Calculated properties

According to PBEsol, Al$_{4}$GaAsSb$_{4}$ [R3m] (ε$_{biax}$ = -1.5% in the (0001) plane) has an energy relative to the unstrained cell of 4.685 meV/atom and a mean in-plane stress, positive in tension of -1.831 GPa. According to PBEsol, ZnCdMg$_{2}$O$_{4}$ [P$\bar{4}$m2] (ε$_{biax}$ = +2% in the (001) plane) has an energy relative to the unstrained cell of 2.159 meV/atom and a mean in-plane stress, positive in tension of 1.356 GPa.